Calculated properties

amorphous SiO2 with 4.1 OH/nm², band of the antisymmetric C-H stretch of CH2 bonded to two C (mixed with the antisymmetric C-H stretch of CH2 bonded to C and Si; one mode per cell) at the reacting site after the step O-H* + Si(nPr)(OMe)3 → O-Si(nPr)(OMe)2* + MeOH, 1.5 nm² supercell
functional: r2SCAN+rVV10
remark: not checked against measurements; one small patch, and a learned potential made the glass; the product may have lower forms
infrared intensity per cell for polarization perpendicular to the surface: 5.0 km/mol

Si(110) with adsorbed H covering the rest of the surface, band of the Si-H stretch of SiH bonded to Ge and two Si (one mode per cell) at the reacting site after the step SiH2Cl2(g) → SiH2Cl* + Cl* (at two bonded surface atoms (bare Ge and bare Ge)), 1.3 nm² supercell
functional: r2SCAN+rVV10
remark: not checked against measurements; this method's intensities are noisy on Si and Ge, and weak ones by twofold or more; the product may have lower forms
infrared intensity per cell for polarization perpendicular to the surface: 2.8 km/mol